With r2SCAN+rVV10, we obtain for Fdd2 PtF4(100) on P63/mmc MoS2(0001) an ideal work of separation of 0.530 J/m², a minimum interfacial distance of 2.72 Å and an interface dipole (ID) of 3.88 eV.